First-principles data

compound  symmetry  method  remark  enthalpy of formation [eV per atom]
TaMoS2Se2  P3m1, #156  PET-OMAD-S (machine-learned potential)  doubtful: it includes the strain energy of another functional's geometry  -0.90
MoCSi  I4mm, #107  PBEsol  -  0.32